With r2SCAN + one-dimensional multiphonon theory with HSE06 coupling, we obtain for Mn replacing Si in sinoite (disilicon dinitride oxide) (total magnetic moment 4 μB for q = -1 and 5 μB for q = -2) (remark: from an extrapolated curve; other routes probably dominate; such values missed their lab check badly, and real capture can be far faster) a σp (direct multiphonon, 300 K, q = -2) of 1.4e-23 cm².